## θ-aluminum oxide (space group C2/m), pair made of an aluminum vacancy defect and a hafnium substitutional on aluminum, charge +1, spin 3/2, on the Al site with 4 O at a mean 1.77 Å and the Al site with 4 O at a mean 1.77 Å, about Cs symmetry, nucleus: Al with 6 O at 1.81 to 2.01 Å, 3.51 Å from the atom with the most spin
r2SCAN on HSE06 geometries results
remark: the ground state is unsure
e²qQ/h of ²⁷Al: -6.62 MHz
site spin magnetisation (Voronoi-cell integration): -0.004 electrons

## BP (space group F-43m), in tension along [111], other stresses relaxed
r²SCAN results
lateral strain normal to both the tensile axis and [1-10] at 1% elongation: -0.1 %
lateral strain normal to both the tensile axis and [1-10] at 2.5% elongation: -0.2 %
lateral strain normal to both the tensile axis and [1-10] at 5% elongation: -0.3 %
lateral strain normal to both the tensile axis and [1-10] at 7.5% elongation: -0.4 %
lateral strain normal to both the tensile axis and [1-10] at 10% elongation: -0.5 %
lateral strain normal to both the tensile axis and [1-10] at 12.5% elongation: -0.5 %

## hexagonal lanthana, titanium substitutional on lanthanum, charge 0, spin 1/2, about Cs symmetry, nucleus: O with 5 La at 2.45 to 2.80 Å, 3.35 Å from the atom with the most spin
r2SCAN on HSE06 geometries results
nuclear quadrupole coupling constant of ¹⁷O: 0.75 MHz
site spin magnetisation (Voronoi-cell integration): 0.002 electrons

## protonolysis reaction SnCl2(g) + HI(g) → SnClI(g) + HCl(g)
transition-state theory with Eckart tunneling on ωB97M-V//ωB97X-D3(BJ) results
remark: this method missed its lab check on rates; overstated, as the saddle lies below the reactants
log10 of the per-collision reaction probability at 100 °C in the high-pressure limit: -3.4
log10 of the per-collision reaction probability at 200 °C in the high-pressure limit: -3.5
log10 of the per-collision reaction probability at 300 °C in the high-pressure limit: -3.5
log10 of the per-collision reaction probability at 400 °C in the high-pressure limit: -3.5

## niobium disilicide (space group P6222), vacancy-mediated migration of potassium, on Si's site, paired with a vacancy of Si
r²SCAN results
remark: not checked against measurements; activation energies built on it missed their lab check
diffusion barrier along [001]: 2.27 eV
upper bound on the migration barrier for three-dimensional diffusion: 2.79 eV
highest saddle-point energy for solute jumps, relative to the most stable solute–vacancy pair: 2.26 eV

## cadmium telluride (space group F-43m), in shear on (110) along [1-10], other stresses relaxed
r²SCAN results
relative change in shear-plane spacing at 1.4% shear strain: 0.0 %
relative change in shear-plane spacing at 3.5% shear strain: -0.1 %
relative change in shear-plane spacing at 7% shear strain: -0.3 %
relative change in shear-plane spacing at 10.5% shear strain: -0.7 %
relative change in shear-plane spacing at 14% shear strain: -1.3 %
relative change in shear-plane spacing at 17.5% shear strain: -2.0 %

## reaction Si2H6* → 2 SiH3* on Co/Si-terminated CoSi(100) precovered with 1.3 iPr-amd per nm², 1.56 nm² cell, iPr-amd: N,N'-diisopropylacetamidinate
rev-vdW-DF2 results
remark: this method missed its lab check on clean surfaces' barriers; the barrier may be too high, as the path starts above the reactants' lowest state
activation energy of the reverse reaction from the separately adsorbed products: 1.77 eV
apparent activation barrier, referenced to the gas-phase reactant: -1.06 eV

## N diffusion along the coincidence-site-lattice interface between Rh(111) and Ta-terminated WC-structured TaN(0001), matched at 16:13 surface cells, rotated by 13.9°, TaN strained by 1.5% and 1.5%
RPBE results
remark: the same calculation in r2SCAN missed its lab check; an idealized interface
interstitial N migration energy along [-101]: 1.86 eV
interstitial N migration energy along [1-21]: 1.86 eV

## Ta2N (space group P-31m), C migration by the interstitial mechanism, at rest C takes a site of N and pushes that atom out, at the highest saddle for diffusion within the (001) plane, C next to 4 Ta
r²SCAN results
d_min(C-Ta): 1.95 Å
C offset from the nearest ideal Ta position: 1.51 Å
jump length of C: 1.52 Å

## Ir(111), with a quarter layer of O in fcc hollows (2×2), band of the antisymmetric C-H stretch of CH3 bonded to C (2 modes per cell) at the reacting site after the step Ru(EtCp)2 → C14H17Ru* + H* (Ru(EtCp)2 dissociates at a C-H bond of an ethyl's CH3), 1.0 nm² cell
PBEsol results
remark: the product may have lower forms
average length of the stretching bonds: 1.103 Å

## non-crystalline In–Ga–Zn oxide with [In]:[Ga]:[Zn] = 2:3:1, Ga atom (bonded to 5 O at 1.88 to 2.10 Å), defect-free, quenched sample 4
r2SCAN with semicore states results
remark: such values missed their lab check; a learned potential made the glass
⁷¹Ga QCC (C_Q): 22.1 MHz

## clean Rh(111) surface, Br atom (bonded to Ti, and to Rh of the surface) of intact adsorbed TiBr4, coverage 1.01 per nm²
RPBE ΔSCF on r2SCAN+rVV10 geometries results
remark: its lab check passed, but had no case like this; partly dissociated, with a bond stretched by over 18%
Br 3d5/2 binding energy (referenced to the Fermi level, calibrated to one measured line): 68.87 eV

## Mn on the Si sublattice at the Σ5 (310)[001] symmetric tilt GB of CoSi2 with the fluorite structure, one solute atom per 0.89 nm²
PBEsol results
remark: not checked against measurements; the fracture surfaces are metastable
effect of solute on work of separation, per solute atom, Rice-Wang (positive = cohesion-enhancing, negative = embrittling), without solute rearrangement to other surface sites: -0.04 eV

## titanium disilicide (space group Fddd), C54 structure, axes b < a < c, in compression along [100], other stresses relaxed
r²SCAN results
remark: past the first instability in r2SCAN
smallest silicon–silicon separation at maximum stress between atoms that were neighbours at zero strain: 2.27 Å
max. Si-Si interatomic distance at max. stress (zero-strain neighbor list): 2.72 Å
shortest Ti–Si bond length at peak stress among bonds present in the unstrained crystal: 2.37 Å
d_max(Ti–Si) at peak stress over pairs that are neighbors at zero strain: 2.68 Å

## H elimination from adsorbed SiH3Cl to adsorbed SiH2Cl on Si-terminated RhSi(011) (MnP-type, lattice axes b < a < c) carrying 15.2 F/nm², 1.58 nm² cell
harmonic transition-state theory on optB88-vdW//rev-vdW-DF2 results
remark: the same calculation in rev-vdW-DF2 missed its lab check on clean surfaces' barriers; the layer has a lower arrangement that the search missed; the surface itself rearranges; counts from the reactant's rearranged layer; the top may be too high, as its layer is in a higher form than the reactant's; may include a further rebuilding of the surface; the layer is metastable; a lower path, on which other bonds change too, may exist; only an estimate, as no saddle converged; may be too fast, as any rise to the separated fragments isn't counted; a reactant or product has no intact minimum
log10(reaction probability per collision from the gas) at 300 °C, site blocking by the layer ignored: -20.2

## cluster of 4 Ni atoms on the bare GaN(10-10) surface, unreacted with the surface
rev-vdW-DF2 results
remark: the same calculation in r2SCAN+rVV10 missed its lab check
heaped or upright minus flat-lying energy difference: 0.38 eV